Computed values

## tetragonal CsGdTe4 (P4/nbm, No. 125)
r2SCAN+rVV10 results
formation energy from the elements: -1.13 eV atom⁻¹

## rhombohedral LuOF (R-3m, No. 166)
DFT (r2SCAN) results
formation energy from the elements: -4.12 eV atom⁻¹

## orthorhombic CsSnBr2Cl (Pnma, No. 62)
r2SCAN+rVV10 results
formation energy from the elements: -1.48 eV atom⁻¹

## Pb2SCl2 (P-3m1)
r2SCAN+rVV10 results
formation energy from the elements: -1.08 eV atom⁻¹

## BiCl3 (Cmcm)
DFT (r2SCAN) results
formation energy from the elements: -1.14 eV atom⁻¹
experiment: BiCl3 (phase not stated): formation enthalpy -379 kJ/mol (298 K)

## rhombohedral Ca2NdNbO6 (R3, No. 146)
DFT (r2SCAN) results
formation energy from the elements: -3.34 eV atom⁻¹

## BaY2NiO5 (Immm)
DFT (r2SCAN) results
formation energy from the elements: -3.06 eV atom⁻¹

## triclinic CaBi2ThO6 (P-1, No. 2)
DFT (r2SCAN) results
formation energy from the elements: -2.49 eV atom⁻¹

## tetragonal Mg2Ga (I4/mmm, No. 139)
DFT (r2SCAN) results
formation energy from the elements: -0.07 eV atom⁻¹
experiment: Mg2Ga (P-62c): formation enthalpy -35.1 kJ/mol (referred to solid Mg and solid Ga)

## LaYPd2 (Amm2)
DFT (PBEsol) results
formation energy from the elements: -0.82 eV atom⁻¹

## cubic YRu (Pm-3m, No. 221)
DFT (PBE) results
formation energy from the elements: -0.26 eV atom⁻¹

## RhTeCl (P-3m1)
r2SCAN+rVV10 results
formation energy from the elements: -0.69 eV atom⁻¹